Simulation summary

| compound | symmetry | case | method | remark | result |
|---|---|---|---|---|---|
| RbKAu2 | Amm2 | (010) surface, 7.0 Å film | DFT (PBEsol) | - | CBM depth below vacuum 2.34 eV |
| TlHgCl3 | No. 62 | (100) surface, 9.1 Å film | DFT (PBEsol) | - | valence band maximum below the vacuum level 6.71 eV |
| Y6As5Bi | No. 12 | (010) surface, 6.2 Å film | optB88-vdW | - | electronic DOS in a window of about ±0.2 eV centered on the Fermi energy 0.467 states/eV per atom |
| LaRhP | P63/mmc | (11-20) surface, 4.1 Å film | MS1 | doubtful: it includes the strain energy of another functional's geometry | surface energy γ 1.32 J m-2 |